Calculated properties

| compound | symmetry | method | theoretical band gap [eV] |
|---|---|---|---|
| S2 Se1 Zn3 | #119 | r2SCAN meta-GGA | 2.33 |
| GaSb3As4 | R3m | HSEsol | 0.51 |